We ran optB86b-vdW on AbbA/CaaC/AccA/CbbC-stacked 4-layer GaS (sites lettered from the bottom, anions in capitals) (remark: not checked against measurements) and found that its van der Waals gap between the facing atomic planes of layers 1 and 2 from the bottom is 3.134 Å, its van der Waals gap between the facing atomic planes of layers 2 and 3 from the bottom is 3.150 Å and its van der Waals gap between the facing atomic planes of layers 3 and 4 from the bottom is 3.134 Å.